Simulation summary

## film of NiAl(110) on BaI2(001)
r2SCAN+rVV10 with HSE06 band edges results
remark: this method failed a lab check: a barrier's change between two metals on one substrate
φBn: 1.77 eV
φBp: 2.13 eV

## GaAs/AlAs0.6875P0.3125 heterojunction (substrate: GaAs(110))
HSE06+SOC results
ΔEc (AlAs0.6875P0.3125 relative to GaAs): -0.008 eV
ΔEv (GaAs relative to AlAs0.6875P0.3125): 0.686 eV
calculated band gap Eg of GaAs: 1.304 eV
calculated band gap Eg of AlAs0.6875P0.3125: 1.983 eV

## Re/6H-SiC(000-1) Schottky junction
r2SCAN with HSE06 band edges results
remark: this method failed its lab check
φBn: 1.03 eV
φBp: 1.88 eV
experimental value: Re on SiC (6H): Schottky barrier for electrons 0.8 eV (single crystal, (0001) face, 298 K, n-type, Si-face, XPS)

## P-4m2 Ga2AsP(112) [zincblende (110)] on F-43m GaN(110)
r2SCAN+rVV10 results
work of separation: 1.61 J/m^2
minimum distance across the interface d_min: 1.93 Å
interface dipole Δ: 0.19 eV

## HfN(100) on Sc2S3(001)
r2SCAN+rVV10 results
remark: this method failed a lab check: work of separation
work of separation: 1.28 J/m^2

## R-3m CuRhO2(01-12) on Fm-3m GeTe(100)
r2SCAN+rVV10 results
work of separation: 1.44 J/m^2
minimum distance across the interface d_min: 1.97 Å
interface dipole Δ: 0.54 eV

## I4/mmm BaO2(001) on R-3 CaPtF6(11-20)
r2SCAN+rVV10 with HSE06 band edges results
ΔEv (BaO2 relative to CaPtF6): 2.62 eV
ΔEc (BaO2 relative to CaPtF6): 1.84 eV

## amorphous Hf0.7Ge0.3O1.45N0.36 on 4H-SiC
r2SCAN with hybrid band edges results
remark: a learned potential made the glass; this method failed a lab check: barrier for electrons
conduction-band offset ΔEc (Hf0.7Ge0.3O1.45N0.36 minus 4H-SiC): 0.414 eV